{"formula": "PbTi3O7", "sg": "#11", "case": "Sb-on-Pb substitution (SbPb), 1 out of 4", "xc": "AM05", "computed widest band gap in the vicinity of the Fermi level [eV]": 2.131, "computed highest occupied to lowest unoccupied eigenvalue gap [eV]": 0.000}
{"formula": "In3As2Sb (010) surface", "sg": "#36", "case": "t_film = 11.4 Å", "xc": "DFT-LDA", "electron affinity [eV]": 4.55}